* Pt2SnBi [P-6m2], (11-20) slab, 4.2-Å-thick slab: AM05 (remark: doubtful) electron work function 3.90 eV
* ZrNi12 [I4/mmm], neutral Ni vacancy (12-fold site), 26-atom cell: HISS density of states within about 0.4 eV of the Fermi energy 0.275 states/eV per atom, spin polarization around the Fermi energy 0.30 %, cell spin magnetic moment 19.09 μB, max. atomic spin moment m_s 1.029 μB
* Zr4Ag3 [I4/mmm]: v2-sregTM density of states within about 0.2 eV of the Fermi energy 0.583 states/eV per atom
* YRuSi [P4/nmm], Pd_Ru defect, 1 out of 8: rMS-RPBEl density of states within about 0.4 eV of the Fermi energy 0.567 states/eV per atom
* HgSb2 [I41/amd]: r2SCAN meta-GGA cell length a 5.863 Å, lattice constant c 9.569 Å, density ρ 8.968 g/cc, average distance from each atom to its closest neighbor 3.017 Å, shortest interatomic distance 2.993 Å
* Pd3Cu3In2 [Pmmm], Cd_Pd defect (site 2 of 3), 1 out of 12: r2SCAN meta-GGA ΔE_sub 1.58 eV
* indium orthovanadate-V: r2SCANh computed largest energy gap near the Fermi level 2.776 eV, computed energy gap between occupied and unoccupied states 2.776 eV
* CuCd2GaS4 [I-42m]: HLE17 computed energy gap 1.58 eV
* PtNi3Ge4 [Pm]: r2SCAN meta-GGA density of states within about 0.4 eV of the Fermi energy 0.314 states/eV per atom
* InGa2Al2BAs6 [Cm]: HSE06 hybrid DFT alloy formation enthalpy from the Cm parent compounds Ga3Al2BAs6 and In3Al2BAs6 3.975 meV/atom
* Ba2InGa7 [P-4m2], neutral In_Ga defect (site 2 of 5), calculated in a cell of 30 atoms: DFT (PBEsol) density of states within about 0.4 eV of the Fermi energy 0.276 states/eV per atom
* MnFeNi2 [R3m], (11-20) surface, 4.9 Å film: HSE06 hybrid DFT (remark: doubtful: the result may owe much to the strain of another method's geometry) electron work function 3.99 eV
* cubic perovskite BaNbO3: PBEsol+DMFT long-time d-shell moment in the paramagnet (maximum over sites) 0.205 μB, largest instantaneous d-electron local moment 1.488 μB
* Hf2As [P-62m], (10-10) slab, 6.2-Å-thick slab: TASK density of states within about 0.2 eV of the Fermi energy 0.474 states/eV per atom
* NiPS [P21/c], (010) slab, 5.5-Å-thick slab: PBEsol+DMFT long-time d-shell moment in the paramagnet (maximum over sites) 0.423 μB, largest instantaneous d-electron local moment 1.068 μB, quasiparticle mass renormalization 1.766
* Si6Ge5Sn [P-4m2], Sb substituting for Ge (site 3 of 3), 1 in 20: r2SCAN meta-GGA ΔE_sub 0.99 eV
* cubic indium digermanate, B_Ge defect, 1 out of 8: r2SCAN+rVV10 cell spin magnetic moment 1 μB, max. atomic spin moment m_s 0.422 μB
* Sb2SSeTe [C2/m]: MACE-MPA-0+D3(BJ) (machine-learned potential) (remark: without LO-TO splitting) highest optical phonon frequency at Γ 230 1/cm
* Nb4W2C5 [C2], Se substituting for C (site 4 of 5), 1 in 15: DFT (PBEsol) ΔE_sub 3.14 eV
* AlVO4 (aluminium orthovanadate) [Cmcm], (110) slab, 9.1-Å-thick slab: HSE06 hybrid DFT ionization potential (IP) 8.92 eV
* Ta5W3 [R32]: HSE12s computed energy gap 0.00 eV
* Ba3SiGe2O9 [R-3m]: r2SCAN meta-GGA E_f -2.67 eV per atom
* Pb3Sn2SeTe4 [I4/mmm], (110) slab, 12.6-Å-thick slab: HISS (remark: doubtful: it includes the strain energy of another functional's geometry) surface energy σ 0.13 J m-2
* WSSe [Pm], sheet, 4 layers: rVV10 average electron effective mass 0.52 m0
* scheelite-type caesium pertechnetate, (001) slab, 7.0-Å-thick slab: DFT (PBEsol) surface energy σ 0.11 J m-2
* Pt4In [I4/m], (100) surface, 9.4 Å film: HSE06 hybrid DFT computed energy gap 0.00 eV
* In6GaN7 [R-3], neutral In vacancy, 28-atom cell: HSE06 hybrid DFT computed largest energy gap near the Fermi level 1.302 eV, computed energy gap between occupied and unoccupied states 0.000 eV
* Hf3Pt2NiAl3 [P-62m], (10-10) slab, 6.1-Å-thick slab: r2SCAN meta-GGA surface energy σ 2.23 J m-2
* Sc3ZnAl3Ge2 [P-62m], (10-10) slab, 11.7-Å-thick slab: DFT-LDA density of states within about 0.2 eV of the Fermi energy 0.396 states/eV per atom
* Mn2FeGa [Fm-3m]: MACE-MPA-0 (machine-learned potential) min. optical phonon freq. at Γ (imag. as negative) 186.0 1/cm
* tetragonal barium tungsten oxide, Cu_W defect, dopant: Cu, 12.5%: r2SCAN meta-GGA computed largest energy gap near the Fermi level 3.098 eV, computed energy gap between occupied and unoccupied states 0.653 eV
* V6Ni3Pt [Amm2]: r2SCAN meta-GGA average distance between Pt and its 12 nearest neighbours 2.619 Å